PET-OMat-S (machine-learned potential) predicts that Sc3FeIn3Ge2 [P-62m] has a heat of formation of -0.41 eV per atom.

r2SCAN+SOC predicts that the (100) surface of SrRuP [P4/nmm] (6.0 Å film) has a surface formation energy of 1.22 J/m2.

HSE predicts that Br substituting for I in a sheet of NbO2I (12.5% Br-doped) has a vertical height h between the lowest and highest atoms of 7.331 angstrom, an average distance from the dopant site to its 3 nearest neighbors of 2.768 angstrom and a relative variation of the area per atom of -0.388 %.

MACE-MPA-0 (machine-learned potential) gives Ru4Co3Ir5 [C2] a frequency of the highest optical mode at Γ in the computed cell of 193.8 1/cm and an alloy formation enthalpy from the Immm parent compounds RuCo2 and RuIr2 of -8.501 meV atom⁻¹.

r²SCAN predicts that Ti2MoAl5 [P4/mmm] has a lattice constant a of 3.869 angstrom and a c lattice constant of 8.239 angstrom.

PET-OMat-S (machine-learned potential) gives the (101) surface of Hf4CuGa [P4/mcc] (4.0 Å film) a surface formation energy of 1.70 J/m2.

WC predicts that a neutral N vacancy (3-fold site) in AlB4N5 [I-4] (30-atom supercell) has a net spin magnetization integrated over the cell of 1 Bohr magnetons and a maximum local spin moment of 0.265 Bohr magnetons.

WC gives the (11-20) surface plane of ScInAl [P-6m2] (t_film = 9.3 Å) (remark: doubtful) a mean density of states in a window of roughly ±0.2 eV centred on E_F of 0.635 states/eV per atom.

HSE predicts that MgZn2SSe2 [I-4m2] has a calculated band gap of 2.96 eV.

revTPSS gives Mg substituting for Ti (site 3 of 3) in Ti5Ir3 [P4/mmm] (sublattice concentration 1/20) (remark: doubtful: it includes the strain energy of another functional's geometry) a substitution energy E_sub of 1.45 eV.

rev-vdW-DF2 gives Ge4Ga4Bi4Se3S [P3m1] an alloy formation enthalpy from the P3m1 parent compounds GeGaBiSe and GeGaBiS of -0.697 meV atom⁻¹.

r²SCAN predicts that Pd substituting for B in low-pressure Mg3BN3 (sublattice concentration 1/8) has a lattice constant a of 3.548 angstrom, a c lattice constant of 16.14 angstrom, an average distance from the dopant site to its 2 nearest neighbors of 1.865 angstrom and a ΔV/V (per-atom volumes) of 1.591 %.

r2SCAN+rVV10 predicts that Ru substituting for Fe in FePd7 [Fm-3m] (sublattice concentration 1/4) has a mean density of states in a window of roughly ±0.4 eV centred on E_F of 0.994 states/eV per atom, a spin polarization ratio near the Fermi energy of -49.04 %, a net spin magnetization integrated over the cell of 24.2 Bohr magnetons and a maximum local spin moment of 3.652 Bohr magnetons.

PBEsol+SOC gives a neutral H vacancy in portlandite CaH2O2 (45-atom supercell) a net spin magnetization integrated over the cell of 0.999 Bohr magnetons, a maximum local spin moment of 0.659 Bohr magnetons and a largest magnitude of the atomic orbital moment μ_L of 0.000 Bohr magnetons.

GGA-PBEsol predicts that BaSrBi4S12 [C2/m] has a heat of formation of -0.32 eV per atom.

PET-OMat-S (machine-learned potential) gives the (110) surface of Mg5AgIn4 [P4/mmm] (4.6 Å film) a surface formation energy of 0.55 J/m2.

r²SCAN predicts that Cl substituting for S (site 1 of 2) in Ag2Al2S3Te [C2] (sublattice concentration 1/12) has a substitution energy E_sub of 1.72 eV.

vdW-DF2 gives a neutral Cl interstitial in Tl2MnGeCl6 [R-3] (30-atom cell, from the pure elements) (remark: not the ground state; doubtful: it includes the strain energy of another functional's geometry) a defect formation enthalpy ΔH_f of 0.81 eV.

rVV10 gives Nb9Bi2S16 [Cm] (intermediate defect pair) a mean density of states in a window of roughly ±0.4 eV centred on E_F of 0.556 states/eV per atom and a defect–defect interaction energy (negative if attractive) of 0.177 eV.

PET-OMAD-S (machine-learned potential) gives the (100) surface of SrMgAgSn2 [I-4m2] (9.2 Å film) a surface formation energy of 0.73 J/m2.

r2SCAN+D3(BJ) gives La4SiGeBr4 [P2/m] (remark: doubtful) a direction-averaged hole mass m_h (harmonic mean) of 0.913 m_e.

r2SCAN+SOC gives a neutral Mg vacancy in Mg4Bi3 [I-43d] (28-atom host supercell, Bi-rich regime) a defect formation enthalpy ΔH_f of 0.52 eV.

r2SCAN+rVV10 predicts that a neutral Cu vacancy (8-fold site) in Zr2PdNiCu2Ga2 [P-4m2] (32-atom cell, μ_i = μ_i(pure element)) has a defect formation enthalpy ΔH_f of -0.09 eV.

BEEF-vdW gives the (110) surface plane of Ti5NbCo4 [P4/mmm] (t_film = 6.3 Å) an electron work function of 4.25 eV.